SevenNet-l3i5 (machine-learned potential) gives Cu2InGaO4 (space group R-3m) a bulk modulus K of 141 GPa.

r2SCAN meta-GGA predicts that Lu3GaO (space group Pm-3m) has a formation enthalpy of -1.4 eV atom⁻¹.

GGA-PBEsol predicts that Sr2Ni2SnSi3 (space group Cm) (uniaxial strain ε = +1.5% along [100]) has an atomic volume of 19 Å3/atom.

HSE06 hybrid DFT gives Ti2CoMg (space group F-43m) (remark: doubtful) a total magnetic moment per atom of 0.3 μB/atom.

HSE06 hybrid DFT gives CrAu3 (space group Pm-3m) (-2% biaxial strain in the (001) plane) an average DOS within approximately ±0.2 eV of the Fermi level of 0.215 states/eV per atom, a spin polarisation in the vicinity of the Fermi level of -21.27 % and a largest local magnetic moment (spin contribution) of 4.125 μB.

rev-vdW-DF2 gives a two-dimensional crystal of tantalum(IV) sulfide (remark: without LO-TO splitting) a highest phonon wavenumber at q = 0 (without LO–TO splitting) of 369 cm-1.

HSE06 hybrid DFT predicts that Pb2Sn6Se7S (space group Cm) (+2% biaxial strain in (010), no Poisson relaxation) has a theoretical direct band gap of 1.157 eV.

rSCAN gives Si2GeC3 (space group Cm) ((100) in-plane biaxial strain of +1.6%) a theoretical electronic band gap of 2.0 eV.

r2SCAN meta-GGA gives PtCu6 (space group Fmmm) an average DOS within approximately ±0.2 eV of the Fermi level of 0.311 states/eV per atom.

TPSS predicts that KLaTi2O6 (space group Amm2) has an atomic volume of 12 Å3/atom.

MACE-MPA-0 (machine-learned potential) gives Zn2SnTe3 (space group P-3m1) a bulk modulus K of 45 GPa.

SevenNet-l3i5 (machine-learned potential) predicts that Ti2Ru7 (space group Fmmm) has a formation enthalpy of -0.1 eV atom⁻¹.